MACE-MPA-0 (machine-learned potential) predicts that InGaAl2O6 (Cm) has a shear modulus (VRH average) of 65.27 GPa, an isotropic Young's modulus in the Voigt–Reuss–Hill (VRH) scheme of 171.3 GPa, a Poisson's ratio (Hill) of 0.312, a polycrystalline longitudinal elastic wave velocity vl of 6.926 km/s, a shear sound speed (polycrystalline) of 3.621 km/s and a θD from the mean sound velocity of 539.7 K.
r2SCAN0 gives ScTaO4 (P-4m2) a theoretical minimum vertical band gap of 5.505 eV.
PET-OMat-S (machine-learned potential) gives Hf2SiC3 (Cm) a lowest zone-center optical phonon frequency (negative if imaginary) of 127.3 cm⁻¹.
PBE predicts that wurtzite CdSe (P63mc) (ε_[0001] = +0.5%, uniaxial) has a lowest zone-center optical phonon frequency (negative if imaginary) of 34.92 cm⁻¹.
GW (G0W0 from PBE) predicts that ordered Sn0.5Si0.5O2 (Cmmm) (fixed GeSiO4 cell) has a theoretical minimum vertical band gap of 6.444 eV.
r2SCAN gives MoSeTe (P3m1) (ordered, space group P3m1, 7% unlike pairs) a theoretical bandgap energy of 0.48 eV.
r2SCAN gives SnSSe (Cc) (-1.6% uniaxial strain along [010]) a V/N of 30.4 Å^3/atom.
SevenNet-0+D3(BJ) (machine-learned potential) predicts that SrCaHf2O6 (P4/mmm) has a bulk modulus B0 of 170 GPa.
HSE06@PBE gives beta-Si3N4 (initialized in the P63/m phase) a theoretical bandgap energy of 5.79 eV. Measurements on Si3N4 (amorphous) find a band gap of 5.0 eV (approximate value).
SevenNet-l3i5 (machine-learned potential) gives ZnSc2PbO6 (P-6m2) a V/N of 13.0 Å^3/atom.
LAK predicts that ordered In0.5Al0.5P0.5Sb0.5 (Pmm2) (+4.5% [010]/[100] shear strain) has a theoretical minimum vertical band gap of 0.661 eV.
LDA predicts that BaAu5 (P6/mmm) (ε_[1-100] = +3%, uniaxial) (remark: doubtful: the k-mesh, or the interpolation on it, may be too coarse) has a density of states within about 0.2 eV of the Fermi energy of 0.456 states/eV per atom.
PBEsol predicts that ordered Sc0.5Al0.5N (I41/amd) has a V/N of 9.9 Å^3/atom.
PBE+U gives Na6Ti2MnF18 (P-3m1) a net magnetic moment μ of 0.11 Bohr magnetons per atom.
HSE06 gives CdSiN2 (R3m) (on the lattice of ZnSiN2) a theoretical bandgap energy of 1.27 eV.
MACE-MPA-0 (machine-learned potential) predicts that AlBiO2Te (I4mm) has a lowest zone-center optical phonon frequency (negative if imaginary) of 72.64 cm⁻¹.